| formula | space group | method | result |
|---|---|---|---|
| triclinic Sr16V12O39 | P1 | r2SCAN+U | Bader volume averaged over Sr sites 15.7 Å3; Bader volume averaged over V sites 7.0 Å3; Bader volume averaged over O sites 12.8 Å3 |
| orthorhombic Ru2Al | Cmcm | r²SCAN | Bader volume averaged over Ru sites 17.6 Å3; Bader volume averaged over Al sites 4.9 Å3 |
| tetragonal MoPt12Cu3 | P4/mmm | r²SCAN | Bader volume averaged over Mo sites 11.9 Å3; Bader volume averaged over Pt sites 16.0 Å3; Bader volume averaged over Cu sites 10.0 Å3 |
| trigonal SrPuRuO6 | P-31c | r2SCAN+U | Bader volume averaged over Sr sites 17.8 Å3; Bader volume averaged over Pu sites 15.2 Å3; Bader volume averaged over Ru sites 10.0 Å3; Bader volume averaged over O sites 15.4 Å3 |
| triclinic C16H10CuF6N2O2 | P-1 | r2SCAN+rVV10 | Bader volume averaged over N sites 12.5 Å3; Bader volume averaged over H sites 6.1 Å3; Bader volume averaged over Cu sites 10.9 Å3; Bader volume averaged over C sites 9.4 Å3; Bader volume averaged over O sites 13.1 Å3; Bader volume averaged over F sites 15.0 Å3 |
| NiIrGe2 | Pmn21 | r²SCAN | Bader volume averaged over Ni sites 11.9 Å3; Bader volume averaged over Ir sites 18.9 Å3; Bader volume averaged over Ge sites 13.8 Å3 |
| orthorhombic SOBr2 | Pca2_1 | r2SCAN+rVV10 | Bader volume averaged over S sites 15.2 Å3; Bader volume averaged over Br sites 35.6 Å3; Bader volume averaged over O sites 17.0 Å3 |
| Pt2TeSe | R3m | r2SCAN+rVV10 | Bader volume averaged over Pt sites 18.9 Å3; Bader volume averaged over Te sites 25.5 Å3; Bader volume averaged over Se sites 21.6 Å3 |
| TaPt8Zn2 | C2/m | r²SCAN | Bader volume averaged over Ta sites 11.5 Å3; Bader volume averaged over Pt sites 16.8 Å3; Bader volume averaged over Zn sites 10.3 Å3 |
| monoclinic CsRbWS4 | P2_1/m | r2SCAN+rVV10 | Bader volume averaged over Cs sites 37.7 Å3; Bader volume averaged over Rb sites 27.1 Å3; Bader volume averaged over W sites 15.2 Å3; Bader volume averaged over S sites 35.1 Å3 |
| tetragonal Fe2GeO4 | I4_1/a | r2SCAN+U | Bader volume averaged over Fe sites 9.0 Å3; Bader volume averaged over Ge sites 7.9 Å3; Bader volume averaged over O sites 12.3 Å3 |
| orthorhombic Mo2Ir3B5 | Imm2 | r²SCAN | Bader volume averaged over Mo sites 11.6 Å3; Bader volume averaged over Ir sites 16.3 Å3; Bader volume averaged over B sites 6.8 Å3 |
| hexagonal TiPdGe | P-62m | r²SCAN | Bader volume averaged over Ti sites 10.8 Å3; Bader volume averaged over Pd sites 18.4 Å3; Bader volume averaged over Ge sites 17.5 Å3 |
| BaRuInP | P4/nmm | r2SCAN+rVV10 | Bader volume averaged over Ba sites 29.1 Å3; Bader volume averaged over Ru sites 16.9 Å3; Bader volume averaged over In sites 33.8 Å3; Bader volume averaged over P sites 21.5 Å3 |
| cubic YZrRu4 | F-43m | r²SCAN | Bader volume averaged over Y sites 13.7 Å3; Bader volume averaged over Zr sites 14.4 Å3; Bader volume averaged over Ru sites 18.4 Å3 |
| monoclinic ordered VGa0.25Al0.75 | C2/m | r²SCAN | Bader volume averaged over V sites 13.2 Å3; Bader volume averaged over Ga sites 19.0 Å3; Bader volume averaged over Al sites 14.5 Å3 |
| rhombohedral Eu6SeO12 | R-3 | r²SCAN | Bader volume averaged over Eu sites 15.3 Å3; Bader volume averaged over Se sites 6.8 Å3; Bader volume averaged over O sites 13.9 Å3 |
| monoclinic SrCu(SeO3)2 | C2/c | r²SCAN | Bader volume averaged over Sr sites 17.4 Å3; Bader volume averaged over Cu sites 11.1 Å3; Bader volume averaged over Se sites 15.1 Å3; Bader volume averaged over O sites 15.8 Å3 |
| triclinic Fe3O2F4 | P1 | r2SCAN+U | Bader volume averaged over Fe sites 8.3 Å3; Bader volume averaged over O sites 13.7 Å3; Bader volume averaged over F sites 12.5 Å3 |
| ScZr2Zn2 | Cmcm | r²SCAN | Bader volume averaged over Sc sites 12.8 Å3; Bader volume averaged over Zr sites 20.4 Å3; Bader volume averaged over Zn sites 21.9 Å3 |
| monoclinic K7Fe4Te8 | Cc | r2SCAN+rVV10 | Bader volume averaged over K sites 23.5 Å3; Bader volume averaged over Fe sites 13.9 Å3; Bader volume averaged over Te sites 52.0 Å3 |
| Ca3NiC4 | C2/m | r²SCAN | Bader volume averaged over Ca sites 13.5 Å3; Bader volume averaged over Ni sites 18.2 Å3; Bader volume averaged over C sites 16.1 Å3 |
| KYCuBr5 | C2/c | r2SCAN+rVV10 | Bader volume averaged over K sites 22.9 Å3; Bader volume averaged over Y sites 14.8 Å3; Bader volume averaged over Cu sites 16.0 Å3; Bader volume averaged over Br sites 39.6 Å3 |
| cubic K6Na14MgTl18 | Pm-3 | r²SCAN | Bader volume averaged over K sites 25.2 Å3; Bader volume averaged over Na sites 12.5 Å3; Bader volume averaged over Mg sites 7.1 Å3; Bader volume averaged over Tl sites 47.8 Å3 |